First-principles data

Task: estimate the HSE06 on r2SCAN+rVV10 geometries result for 2H-MoTe2 (P63/mmc) with Sb on 2.08% of the Te sites (5.4×10²⁰ cm⁻³) (bulk layered crystal, periodic array of neutral dopants, at the undoped r2SCAN+rVV10 lattice, no spin-orbit coupling) (remark: this method missed its lab check).
Answer: calculated doping-induced band gap change between the host-like band edges -0.099 eV

Task: estimate the LAK on r2SCAN geometries result for Hf:MgZnO2 (Pmc2₁) at [Hf] = 6.6×10²⁰ cm⁻³, i.e. 3.12% of the Mg sites (ordered alloy, periodic dopants in charge state q = 0, undoped lattice parameters from r2SCAN, w/o SOC) (remark: the same calculation in HSE06 missed its lab check).
Answer: calculated doping-induced band gap change between the host-like band edges -0.071 eV

Q: What does LAK on r2SCAN+rVV10 geometries give for 2H-WS2 (P63/mmc) containing 2.3×10²¹ cm⁻³ substitutional Te_S defects (6.25% of S sites) (layered crystal in bulk form, neutral dopant superlattice, r2SCAN+rVV10 cell parameters of the undoped host, SOC excluded) (remark: the same calculation in HSE06 missed its lab check; other states lie between the host-like edges)?
A: The calculated doping-induced band gap change between the host-like band edges is -0.106 eV.

Task: estimate the TASK on r2SCAN geometries result for cubic BN (F-43m) with a 3.12% Ge fraction on the N sublattice (2.7×10²¹ cm⁻³) (periodic doping, neutral charge state, lattice vectors held at pristine r2SCAN values, 3m symmetry at the dopant, SOC off) (remark: not checked against measurements; another form is close in energy, and other methods may prefer it; other states lie between the host-like edges).
Answer: calculated doping-induced band gap change between the host-like band edges 0.433 eV

Q: What does r2SCAN give for InP (space group F-43m) doped with 6.1×10²⁰ cm⁻³ As occupying 3.12% of the P sublattice (ordered doping with neutral centers, lattice parameters constrained to undoped r2SCAN+rVV10 values, excluding spin-orbit coupling) (remark: the same calculation in HSE06 missed its lab check)?
A: The calculated doping-induced band gap change between the host-like band edges is -0.015 eV.

Task: estimate the r2SCAN result for Sb-substituted anatase TiO2 (I41/amd) ([Sb] = 1.8×10²¹ cm⁻³, 6.25% of Ti sites) (regularly spaced neutral dopants, constrained to the pristine r2SCAN cell, no SO coupling) (remark: the same calculation in HSE06 missed its lab check).
Answer: calculated doping-induced band gap change between the host-like band edges 0.228 eV

Task: estimate the r2SCAN result for InGaZnO4 (R3m) with Tl on 11.1% of the Zn sites (1.4×10²¹ cm⁻³) (crystal with Ga and Zn in separate layers, periodic array of neutral dopants, at the undoped r2SCAN lattice, no spin-orbit coupling) (remark: the same calculation in HSE06 missed its lab check).
Answer: calculated doping-induced band gap change between the host-like band edges -0.195 eV

Q: What does LAK on r2SCAN geometries give for heavily titanium-doped ZnO (P63mc, 6.25% of the zinc replaced, 2.6×10²¹ dopant atoms/cm³) (periodic neutral doping, host r2SCAN lattice, single mirror plane at the site, without spin-orbit coupling) (remark: the same calculation in HSE06 missed its lab check; another form is close in energy, and other methods may prefer it)?
A: The calculated doping-induced band gap change between the host-like band edges is 0.046 eV.